[LDA] Ti₂In₅ (P4/mbm, no. 127): density of states within about 0.4 eV of the Fermi level = 0.686 states/eV per atom
[LDA] Li₂CdSiTe₄ (I4̄2m, no. 121): theoretical band gap = 1.3 eV
[LDA] CoGaGe (P4/nmm, no. 129): density of states within about 0.2 eV of the Fermi level = 0.544 states/eV per atom, spin polarisation near the Fermi level = 6.25 %, largest spin moment on one atom = 0.421 μB
[LDA] MnS₂, Vac_{Mn}⁰ in a sheet, supercell of 36 atoms (remark: doubtful: the moment doesn't fit the electron count, so bands are partly filled on this k-mesh): theoretical gap between filled and empty levels = 0.000 eV
[HSE] AgAuGa₂Se₄ (I4̄, no. 82), Mg_{Ag}, 1 in every 5 substituted: theoretical widest gap near the Fermi level = 0.781 eV, theoretical gap between filled and empty levels = 0.000 eV
[r²SCAN] Mg₁₅BiTe₁₆ (I4̄3m, no. 217): lattice constant a = 13.02 Å
[WC] (110)-oriented MnRhSb surface (F4̄3m, no. 216), thickness t = 10.6 Å: magnetic moment = 1.3 μB per atom
[r2SCAN+SOC] Ag3Te (Pm-3m), neutral Te vacancy, 32-atom cell, Ag-rich (remark: doubtful: it includes the strain energy of another functional's geometry): formation energy = 1.2 eV
[HISS] Nb₂Ru, (001) surface slab, slab thickness of about 10 Å: density of states within about 0.2 eV of the Fermi level = 1.206 states/eV per atom
[HSE] MgCrGaS₄ (Imma, no. 74): theoretical widest gap near the Fermi level = 1.961 eV, theoretical gap between filled and empty levels = 1.961 eV, largest spin moment on one atom = 2.969 μB
[r²SCAN] Ni₃Cu₂Al₃ (P1̄, no. 2): density of states within about 0.4 eV of the Fermi level = 0.424 states/eV per atom
[HSEsol] TiP₂S₆ (R3, no. 146), two-dimensional (2D) nanosheet, 1-layer slab: theoretical band gap = 2.3 eV
[LDA] Ag₃F₈ (P2₁/c, no. 14), Hg_{Ag} (site 1 of 2), 16.7% Hg-doped: density of states within about 0.4 eV of the Fermi level = 0.279 states/eV per atom
[MACE-MPA-0 (machine-learned potential)] L12 Pd₃Sn, Sb_{Pd}, 1 in every 24 substituted: substitution energy = 0.9 eV
[r²SCAN] rock-salt LuBi, Si_{Bi}, 12.5% Si-doped: density of states within about 0.4 eV of the Fermi level = 0.190 states/eV per atom
[optPBE-vdW] Ti3Ru2Cu (P4/mmm), Au substituting for Cu, 1 in 4 (remark: doubtful: it includes the strain energy of another functional's geometry): substitution energy = -0.5 eV